Calculated properties

- α-quartz silicon dioxide, complex formed by a Ga atom occupying a Si lattice site and a Zr atom occupying a Si lattice site, overall spin moment 2 μB when the defect charge is +1, 1 μB when it is 0, metastable arrangement when it is 0: HSE06 (remark: it has rearranged away from the named sites; the same atoms are lower as another defect; the carrier changes its orbital on the way; one vibration describes it poorly; from an extrapolated curve; such barriers missed their lab check, and real ones can be far lower) hole capture barrier Eb (classical, CCD, initial charge state q = 0) 1.35 eV, Marcus barrier height for hole trapping at the defect with charge 0 0.39 eV